First-principles data

HfS$_2$ (hafnium(IV) sulfide), freestanding sheet, uniaxially strained in-plane by +1.5%, normal to a shortest lattice vector; GGA-PBE; energy relative to the unstrained cell 2.084 meV/atom; uniaxial stress, positive in tension 1.157 N/m
marcasite-type RuTe2 (Pnnm), +3.6% uniaxial strain along [100]; TPSS; energy relative to the unstrained cell 11.57 meV/atom; uniaxial stress, positive in tension 4.452 GPa
brownmillerite-type Sr$_2$In$_2$O$_5$, -2% strain applied along the [001] axis; SevenNet-l3i5 (machine-learned potential); energy relative to the unstrained cell 2.441 meV/atom; uniaxial stress, positive in tension -2.389 GPa
SnGeO4 (Pmn21), +2% uniaxial strain along [100]; PET-OMAD-S (machine-learned potential); energy relative to the unstrained cell 3.988 meV/atom; uniaxial stress, positive in tension 5.885 GPa
Bi$_8$Te$_9$ (R-3m, no. 166), (0001)-plane biaxial strain: +0.75%; PBE+D3(BJ); energy relative to the unstrained cell 0.730 meV/atom; mean in-plane stress, positive in tension 0.463 GPa
BiInSe3, sheet, +1.5% biaxial strain in its plane; GGA-PBEsol; energy relative to the unstrained cell 3.121 meV/atom; mean in-plane stress, positive in tension 1.300 N/m
ordered Hf$_{0.5}$Zr$_{0.5}$O$_2$ (Pmmn, no. 59), +1.6% strain along [001], no Poisson relaxation; GGA-PBE; energy relative to the unstrained cell 1.962 meV/atom; uniaxial stress, positive in tension 3.828 GPa
CuPt-ordered InGaP2 (R3m), +2% biaxial strain in the (0001) plane; GGA-PBE; energy relative to the unstrained cell 7.849 meV/atom; mean in-plane stress, positive in tension 2.651 GPa
CuSn (P6/mmm, no. 191), biaxially strained by +2.4% in the (0001) plane, cell otherwise fixed; SevenNet-0 (machine-learned potential); energy relative to the unstrained cell 11.60 meV/atom; mean in-plane stress, positive in tension 3.657 GPa
ScGaAl$_2$N$_4$ (Pm, no. 6), (010)-plane biaxial strain: +4.5%; GGA-PBEsol; energy relative to the unstrained cell 48.67 meV/atom; mean in-plane stress, positive in tension 14.59 GPa
CoV$_2$RuO$_6$ (R3, no. 146), (0001)-plane biaxial strain: -1%; MACE-MPA-0 (machine-learned potential); energy relative to the unstrained cell 1.529 meV/atom; mean in-plane stress, positive in tension -2.355 GPa
Cu$_2$ZnSnSe$_4$ (copper zinc tin selenide) (I-42m, no. 121), (100)-plane biaxial strain: +1%; PET-MAD-S 1.6 (machine-learned potential); energy relative to the unstrained cell 0.927 meV/atom; mean in-plane stress, positive in tension 0.636 GPa
gray antimony (Sb), (0001)-plane biaxial strain: -1.2%; LDA; energy relative to the unstrained cell 2.633 meV/atom; mean in-plane stress, positive in tension -1.074 GPa
cubic perovskite barium metatitanate, -1.5% strain applied along the [111] axis; GGA-PBEsol; energy relative to the unstrained cell 2.794 meV/atom; uniaxial stress, positive in tension -4.782 GPa
BeCl$_2$ (beryllium dichloride) (P-3m1, no. 164), +1.6% strain along [1-100], no Poisson relaxation; PBE+D3(BJ); energy relative to the unstrained cell 1.445 meV/atom; uniaxial stress, positive in tension 1.605 GPa
ZrGeSi$_2$O$_8$ (C2, no. 5), (100)-plane biaxial strain: -1.5%; GGA-PBEsol; energy relative to the unstrained cell 1.048 meV/atom; mean in-plane stress, positive in tension -0.344 GPa
wurtzite aluminium antimonide, (0001)-plane biaxial strain: +0.8%; r²SCAN; energy relative to the unstrained cell 1.487 meV/atom; mean in-plane stress, positive in tension 1.002 GPa
YPbPS (P4/mmm, no. 123), (001)-plane biaxial strain: -1.5%; PW91; energy relative to the unstrained cell 7.213 meV/atom; mean in-plane stress, positive in tension -3.159 GPa
NaLuS$_2$ (sodium lutetium sulfide) (R-3m, no. 166), +4.5% strain along [1-100], no Poisson relaxation; GGA-PBE; energy relative to the unstrained cell 15.22 meV/atom; uniaxial stress, positive in tension 4.640 GPa
ZrWTi$_2$C$_4$ (R-3m, no. 166), (0001)-plane biaxial strain: +3%; MACE-MPA-0 (machine-learned potential); energy relative to the unstrained cell 27.49 meV/atom; mean in-plane stress, positive in tension 12.92 GPa
Ag$_5$CuSn$_6$ (P-3m1, no. 164), (0001)-plane biaxial strain: -1.5%; PBE+D3(BJ) (remark: doubtful); energy relative to the unstrained cell 4.501 meV/atom
Ta3Nb2Ru5 (P4/mmm), -3% biaxial strain in the (110) plane, other dimensions held; GGA-PBEsol (remark: doubtful); energy relative to the unstrained cell 54.08 meV/atom
rock salt germanium(II) selenide (Fm-3m, no. 225), biaxially strained by +3% in the (001) plane, cell otherwise fixed; MS2; energy relative to the unstrained cell 19.74 meV/atom; mean in-plane stress, positive in tension 4.708 GPa